{"formula": "Ca2CoIn8", "sg": "P4/mmm", "case": "neutral Ca vacancy, 33-atom cell", "xc": "BEEF-vdW", "density of states within about 0.4 eV of the Fermi energy [states/eV per atom]": 0.510}
{"formula": "rhombohedral barium bismuthate", "case": "substitutional Lu on the Ba site (Lu_Ba), substituted fraction x = 1/6", "xc": "optPBE-vdW", "density of states within about 0.4 eV of the Fermi energy [states/eV per atom]": 0.115}
{"formula": "Zr3AlN2", "sg": "P6_3/mmc, #194", "xc": "PBEsol", "density of states within about 0.4 eV of the Fermi energy [states/eV per atom]": 0.454}
{"formula": "Ca3Mg4", "sg": "P6_3/m, #176", "xc": "LDA", "density of states within about 0.4 eV of the Fermi energy [states/eV per atom]": 0.765}
{"formula": "In2TeSe", "sg": "R-3m, #166", "case": "substitutional Cl on the Se site (Cl_Se), substituted fraction x = 1/7", "xc": "mBEEF", "density of states within about 0.4 eV of the Fermi energy [states/eV per atom]": 0.459}
{"formula": "Y5Ge3", "sg": "P63/mcm", "case": "Hf substituting for Y (8-fold site), 1 in 20", "xc": "PBEsol", "density of states within about 0.4 eV of the Fermi energy [states/eV per atom]": 0.684}
{"formula": "La3Zn2Ga", "sg": "P4/mmm, #123", "xc": "vdW-DF", "density of states within about 0.4 eV of the Fermi energy [states/eV per atom]": 0.913}
{"formula": "V2CrGaO6", "sg": "R3", "xc": "PBEsol", "density of states within about 0.4 eV of the Fermi energy [states/eV per atom]": 0.452, "spin polarization near the Fermi level [%]": 98.67, "maximum local spin moment [μB]": 2.126}